Computed values

[r²SCAN's bands fitted to HSE06's (with spin-orbit coupling)] In2Se3 [Cc]: electronic band gap used (HSE06 hybrid functional, spin-orbit effects included) = 1.43 eV
[r²SCAN+rVV10] CuInSiSe₄ [I4̄]: E_f = -0.5 eV per atom